DFT results

amorphous Y0.6Al0.4O1.09N0.27 on 4H-SiC
functional: dielectric-dependent PBE0
remark: a learned potential made the glass
computed insulator gap: 4.72 eV

La0.8Sc0.2O1.5 on a 4H-SiC substrate
functional: dielectric-dependent PBE0
remark: a learned potential made the glass
computed insulator gap: 5.33 eV